First-principles data

ordered AlP₀.₇₅As₀.₂₅ [P4̄m2, tetragonal] by PBEsol → frequency of the lowest Γ-point optical mode (negative values denote imaginary frequencies) 91.94 cm^-1
ordered Ge₀.₅Si₀.₅C [P3m1, trigonal] by GW (G₀W₀@PBEsol) → theoretical bandgap energy 2.4 eV
B1 lithium hydride, uniaxially strained by +3% along [110] by r²SCAN → frequency of the lowest Γ-point optical mode (negative values denote imaginary frequencies) 536.7 cm^-1
potassium tetrathiophosphate [I4̄2m, tetragonal] by PBEsol (remark: doubtful) → hole effective mass (harmonic mean over directions) 5.715 mₑ
LaCu2 [P6/mmm] by LDA (remark: without LO-TO splitting) → highest phonon wavenumber at q = 0 (without LO–TO splitting) 199 cm^-1
ordered LiTa₀.₅Nb₀.₅S₃ [R3, rhombohedral], (0001)-plane biaxial strain: +1% by PBE → length of lattice vector a 6.378 Å, lattice constant c 16.81 Å, mass per unit volume 4.040 g/cc, ⟨d_NN⟩ 2.378 Å, shortest Ta–X distance (X in the first shell) 2.333 Å, maximum distance from Ta to its first-shell neighbors 2.607 Å
PbSi₃C₃Sn [P3m1, trigonal], uniaxially strained by -1.5% along [112̄0] by rev-vdW-DF2 (remark: doubtful: the cells may differ in a second way, such as a distortion that only some of them made, so their differences needn't come from the stated change) → mass per unit volume 6.033 g/cc, mean transverse strain ε_trans 0.143 %
HfTiS4 [P-3m1], +1.2% uniaxial strain along [0001] by PET-MAD-S 1.6+D3(BJ) (machine-learned potential) → frequency of the lowest Γ-point optical mode (negative values denote imaginary frequencies) 30.28 cm^-1
ZrSeTe, 2D slab by HSE06 → theoretical bandgap energy 0.5 eV
Ti3Bi [P63/mmc], +2% biaxial strain in the (0001) plane, other dimensions held by PBE → mean density of states in a window of roughly ±0.2 eV centred on E_F 1.668 states/eV per atom, ΔE vs. the undeformed cell 10.40 meV/atom, ⟨σ_∥⟩ (tension positive) 4.119 GPa
Ni2PdSn [Fm-3m] by PBEsol → average volume per atom 14 Å^3/atom
MnCo₂Pt [Pmm2, orthorhombic] by PET-OMat-S (machine-learned potential) → enthalpy of formation -0.1 eV/atom